Compound  Space group  Case  Method  Remark  Highest Γ-point phonon frequency [cm-1]
Li4NCl  R-3m, rhombohedral  +3% biaxial strain in the (10-10) plane, other dimensions held  PBEsol  without LO-TO splitting  582
Nb-Al compound NbAl6  C2/m, monoclinic  -  r2SCAN  without LO-TO splitting  345
KBiCl6  R-3m  -  PET-OMat-S (machine-learned potential)  without LO-TO splitting  275
strontium thallium selenide (Sr2Tl2Se5)  Ima2, orthorhombic  -  PET-OMAD-S (machine-learned potential)  without LO-TO splitting  197
FeCo3Ag  Cmcm  -  PET-OMat-S (machine-learned potential)  without LO-TO splitting  259
NaMnPO5  P-1, triclinic  -  MACE-MPA-0 (machine-learned potential)  without LO-TO splitting  904
Mg-Ti-Fe compound MgTiFe4  F-43m, cubic  -  PBEsol  doubtful; without LO-TO splitting  386
aluminum gallium boride (AlGaB4)  Immm, orthorhombic  -  MACE-MPA-0 (machine-learned potential)  without LO-TO splitting  717
C6H6N2O2  Pna21  -  r²SCAN+D3(BJ)  without LO-TO splitting  3492
La-Pd-Al compound LaPd2Al2  P4/nmm, tetragonal  +1.5% biaxial strain in the (001) plane  PBEsol  without LO-TO splitting  314
Co-Pt-Al compound CoPt2Al2  Imm2, orthorhombic  -  EAM (force field)  without LO-TO splitting  303
HfCr3C2N2  C2/m  -  PET-OMat-S (machine-learned potential)  without LO-TO splitting  671
vanadium tantalum carbide (V2TaC2)  C2/c, monoclinic  -  HSE06  without LO-TO splitting  761
GaBr2I  C2/m, monoclinic  -  MACE-MPA-0+D3(BJ) (machine-learned potential)  without LO-TO splitting  214
InBN2  P3m1, trigonal  -  PET-MAD-S 1.6 (machine-learned potential)  without LO-TO splitting  1158
SnSi3O8  Cmmm  -  PBEsol  without LO-TO splitting  893